Calculations on a freestanding (111)-oriented cubic Fm-3m ZrO2 thin film with a thickness of 5 cation layers (each surface carrying 1 added HF per 45 Å²) with r2SCAN+rVV10 (remark: not checked against measurements; the film left that phase as it relaxed, and what it became depends on the search) yield an excess stress per face along the cell's 7.18 Å edge (positive if tensile) of 2.25 N/m, an excess stress per face perpendicular to the cell's 7.18 Å edge (positive if tensile) of 2.71 N/m and a magnitude of the shear excess stress per face along the cell's 7.18 Å edge of 0.40 N/m.